{"formula": "ScZr2Si", "sg": "I-4m2", "xc": "HSE06", "frequency of the lowest Γ-point optical mode (negative values denote imaginary frequencies) [1/cm]": 114.4}
{"formula": "CdSiBr6", "sg": "R-3", "xc": "SG4", "remark": "doubtful", "directional harmonic mean hole mass ⟨1/mh*⟩⁻¹ [m_0]": 1.133}
{"formula": "B1 CdSe", "case": "-1% (001) biaxial strain", "lab value": "unstrained CdSe (hexagonal, P63mc): band gap = 1.8 eV", "xc": "HSE12", "remark": "doubtful", "calculated VBM–CBM gap [eV]": 0.74}
{"formula": "La2PtSi3", "sg": "C2", "xc": "PBEsol", "density of states within about 0.4 eV of the Fermi energy [states/eV per atom]": 0.503, "highest Γ-point phonon frequency of the simulation cell [1/cm]": 399.7}
{"formula": "Ag2Au2SnPbO4", "sg": "C2", "case": "+1% (001) biaxial strain", "xc": "PBEsol", "remark": "doubtful", "average ε∞": 9.485, "directionally averaged long-wavelength refractive index": 3.080}
{"formula": "Sn5SiAs6", "sg": "Cm", "xc": "HSE06+D3(BJ)", "conduction-band effective mass [m_0]": 0.12}
{"formula": "TaRuNiCu", "sg": "Pmmm", "xc": "LDA", "remark": "doubtful: it includes the strain energy of another functional's geometry", "ΔEf [eV atom⁻¹]": -0.21}
{"formula": "BaSbSi", "sg": "P-6m2", "xc": "PBEsol", "density of states within about 0.2 eV of the Fermi energy [states/eV per atom]": 0.585, "average Fermi velocity [10⁵ m/s]": 6.058, "direction-averaged Drude plasma frequency [eV]": 4.806, "intraband plasma frequency ωp (E ∥ ab) [eV]": 5.290, "Drude ħω_p (c-axis component) [eV]": 3.651, "orientationally averaged ρλ figure of merit [10⁻¹⁶ Ω m²]": 15.45}
{"formula": "TiNiPt5", "sg": "P4/mmm", "xc": "WC", "remark": "doubtful: it includes the strain energy of another functional's geometry", "ΔEf [eV atom⁻¹]": -0.26}
{"formula": "ordered Sc0.25Ga0.25Al0.5N", "sg": "P-42m", "xc": "PBEsol", "Debye temperature (elastic) [K]": 643.1}
{"formula": "YMgPd6", "sg": "P4/mmm", "case": "in the unit cell of CaMgPd6", "xc": "HSE06", "density of states within about 0.2 eV of the Fermi energy [states/eV per atom]": 0.523}
{"formula": "stannite-type Cu2ZnGeS4", "xc": "PET-OMAD-S (machine-learned potential)", "volume per atom [Å^3/atom]": 18.2}